compound & space group & method & volume [Å³ per atom] \\
\hline
orthorhombic Rh2CuZn3 & Cmmm & r²SCAN+rVV10 & 13 \\
Bi24PdAs7S48 & P1 & r²SCAN+rVV10 & 26 \\